Simulation summary

Pt diffusion along the coincidence interface of Rh(111) with O-terminated α-quartz SiO2(0001), matched at 13:4 surface cells, rotated by 13.9°, SiO2 strained by -1.5% and -1.5% by RPBE (remark: the same calculation in r2SCAN missed its lab check; an idealized interface) -> E_m(Pt_Rh–V_Rh) along [-101] 2.01 eV, E_m(Pt_Rh–V_Rh) along [1-21] 2.01 eV, energy barrier for Pt interstitial or interstitialcy migration along [-101] 2.17 eV, energy barrier for Pt interstitial or interstitialcy migration along [1-21] 2.17 eV